DFT results

[r²SCAN] alpha-PbO2-type MnF2, neutral F vacancy, 24-atom supercell, F-rich conditions: formation energy = 5.89 eV
[r²SCAN+SOC] Ca3Ir2Si4 in C2/m, neutral Ir interstitial, 27-atom cell, from the pure elements (remark: doubtful: it includes the strain energy of another functional's geometry): formation energy = 1.01 eV
[rev-vdW-DF2] Sn2MoNbS8 in No. 25, neutral S vacancy (next to 1 Nb and 2 Sn), 24-atom supercell, referenced to the pure elements (remark: doubtful: it includes the strain energy of another functional's geometry): formation energy = -0.07 eV
[GGA-PBEsol] ZnAu3Y4 in No. 25, neutral Y vacancy (next to 3 Au and 4 Zn), 32-atom supercell, referenced to the pure elements: formation energy = 2.69 eV
[HSE] Mo2YSi2C in No. 123, neutral Y self-interstitial, 48-atom supercell, referenced to the pure elements (remark: doubtful: it includes the strain energy of another functional's geometry): formation energy = 4.80 eV
[TM] Pt2SSe3, neutral S on the Pt site (next to 1 S and 5 Se) in a sheet, 24-atom supercell, referenced to the pure elements (remark: doubtful: it includes the strain energy of another functional's geometry): formation energy = 2.10 eV
[MACE-MPA-0 (machine-learned potential)] ZnCu4Ca2Ge3 in No. 115, neutral Cu vacancy (site 2 of 3), 30-atom supercell, referenced to the pure elements: formation energy = 0.95 eV
[PET-OMat-S (machine-learned potential)] GaPd7As2 in No. 139, neutral As vacancy, 30-atom supercell, referenced to the pure elements: formation energy = 1.92 eV
[BLYP] CdPb3Se3Te in No. 160, neutral Te on the Se site (site 1 of 3), 32-atom supercell, referenced to the pure elements: formation energy = 0.40 eV
[r²SCAN] Zn5Cd5S8Se2 in No. 8, neutral Zn vacancy (site 4 of 5), 40-atom supercell, referenced to the pure elements: formation energy = 4.06 eV
[MS-B86bl] Al4CuCo3 in No. 123, neutral Al vacancy (13-fold site), 32-atom supercell, referenced to the pure elements (remark: doubtful: it includes the strain energy of another functional's geometry): formation energy = 2.46 eV
[PET-OMat-S (machine-learned potential)] MnCsCl3 in No. 221, neutral Mn vacancy, 40-atom supercell, referenced to the pure elements: formation energy = 1.10 eV
[r²SCAN] AlGa2N3 in No. 20, neutral Ga vacancy (site 1 of 2), 48-atom supercell, referenced to the pure elements: formation energy = 7.45 eV
[PET-OMAD-S (machine-learned potential)] PtSn3S6Te2 in No. 8, neutral S vacancy (site 1 of 4), 24-atom supercell, referenced to the pure elements: formation energy = 1.70 eV
[LDA] Zn2CdSe3, neutral Zn on the Cd site in a sheet, 36-atom supercell, referenced to the pure elements (remark: doubtful: it includes the strain energy of another functional's geometry): formation energy = -0.34 eV
[r²SCAN+SOC] SnCuAu4Mg2 in No. 166, neutral Au vacancy (14-fold site), 32-atom supercell, referenced to the pure elements: formation energy = 0.05 eV
[LDA] Nb6Ta2AsP7 in No. 6, neutral Ta on the Nb site (site 2 of 6), 32-atom supercell, referenced to the pure elements (remark: doubtful: it includes the strain energy of another functional's geometry): formation energy = 0.17 eV
[PET-OMAD-S (machine-learned potential)] Ag3Au in No. 139, neutral Ag vacancy (site 1 of 2), 32-atom supercell, Au-rich conditions: formation energy = 0.94 eV
[vdW-DF-cx] SnHf4Se9Te in No. 8, neutral Sn on the Hf site (site 1 of 4), 30-atom supercell, referenced to the pure elements (remark: doubtful: it includes the strain energy of another functional's geometry): formation energy = 3.28 eV
[r²SCAN] Mo8P5 in Pm, neutral Mo vacancy (site 5 of 8), 26-atom cell, Mo-rich: formation energy = 1.28 eV
[HSE] Co3VSi5 in No. 119, neutral vanadium on the Co site (next to 8 Si), 36-atom supercell, referenced to the pure elements (remark: doubtful: it includes the strain energy of another functional's geometry): formation energy = 1.96 eV
[GGA-PBEsol] Al2CoTeO8 in No. 65, neutral Co on the Al site, 24-atom supercell, referenced to the pure elements: formation energy = 5.01 eV
[PET-OMat-S (machine-learned potential)] Fe2AlGe in P4/mmm, neutral Al-on-Ge antisite, 32-atom cell, from the pure elements: formation energy = -0.69 eV
[OFR2] Mg3ZrIr4 in P4/mmm, neutral Zr-on-Mg antisite (site 1 of 3), 32-atom cell, from the pure elements (remark: doubtful: it includes the strain energy of another functional's geometry): formation energy = -1.95 eV
[r²SCAN+D3(BJ)] Hf2ZrS4Se2 in P-3m1, neutral Zr-on-Hf antisite, 36-atom cell, from the pure elements (remark: doubtful): formation energy = 0.06 eV
[r²SCAN] Hf3S4Te2 in No. 156, neutral Hf vacancy (site 3 of 3), 36-atom supercell, referenced to the pure elements (remark: doubtful: it includes the strain energy of another functional's geometry): formation energy = 4.76 eV
[HSE] Ga8P3As3Sb2 in No. 38, neutral Ga vacancy (next to 4 P), 32-atom supercell, referenced to the pure elements (remark: doubtful: it includes the strain energy of another functional's geometry): formation energy = 4.63 eV
[GGA-PBEsol] Pd2US4 in No. 15, neutral Pd vacancy, 28-atom supercell, referenced to the pure elements: formation energy = 0.67 eV
[r²SCAN+D3(BJ)] ZnMgSiO4 in No. 12, neutral Zn on the Mg site (site 1 of 2), 28-atom supercell, referenced to the pure elements: formation energy = 3.15 eV
[GGA-PBEsol] NbAuAl in P63/mmc, neutral Au vacancy, 36-atom cell, from the pure elements: formation energy = 2.42 eV
[PBEsol+D3(BJ)] CsTlO2 in R-3m, neutral Tl vacancy, 28-atom cell, from the pure elements (remark: doubtful: it includes the strain energy of another functional's geometry): formation energy = 6.60 eV
[PET-OMat-S (machine-learned potential)] AlIn2ScO6 in No. 146, neutral Al on the In site (site 2 of 2), 40-atom supercell, referenced to the pure elements: formation energy = -3.05 eV